[rev-vdW-DF2] bare Co(0001), ordered monolayer of the phosphonic acid C10H6F17O3P (R-PO(OH)2 → RPO3* + H2, R = 1H,1H,2H,2H-perfluorodecyl), 3.17 molecules per nm², 1 per cell: total number of gauche linkages in the tails = 0 per cell, mean number of adsorbate–substrate bonds = 6 per molecule, average O–Co bond length (molecule–surface) = 2.15 angstrom
[rev-vdW-DF2] bare Mo(110), ordered monolayer of the alcohol C8H18O (R-OH → RO* + ½ H2, R = octyl), 3.58 molecules per nm², 1 per cell: total number of gauche linkages in the tails = 0 per cell, mean number of adsorbate–substrate bonds = 3 per molecule, average O–Mo bond length (molecule–surface) = 2.20 angstrom
[rev-vdW-DF2] bare TiN(100), ordered monolayer of the alcohol C4H10O (R-OH → RO* + ½ H2, R = butyl), 4.48 molecules per nm², 2 per cell: total number of gauche linkages in the tails = 0 per cell, mean number of adsorbate–substrate bonds = 1 per molecule, average O–Ti bond length (molecule–surface) = 1.85 angstrom